Simulation summary

## monoclinic zirconium oxide, point defect Mn_Zr, charge -1, spin 2, about C1 symmetry, nucleus: Zr with 7 O at 2.05 to 2.28 Å, 3.13 Å from the atom with the most spin
HSE06 results
remark: hardly checked against measurements for such a metal; the isotropic part lacks core polarization
⁹¹Zr dipolar hyperfine term T (A∥ = a_iso + 2T): -0.43 MHz